zinc-blende GaAs in F-43m, W on Ga's site, in its lowest form at each charge by HSE06 (remark: the spin is unsure; a charge isn't stable at this strain) -> (0/-1) charge transition level above the VBM at +1.5% hydrostatic volume change 1.333 eV, Ev-referenced 0/-1 charge-state transition energy at +2% biaxial strain in the (001) plane, most favourable orientation 1.219 eV, ε(0/-1) − E_VBM for the lowest-energy orientation under [110] uniaxial stress at -1% strain 1.279 eV, ε(0/-1) − E_VBM for the lowest-energy orientation under [110] uniaxial stress at +1% strain 1.303 eV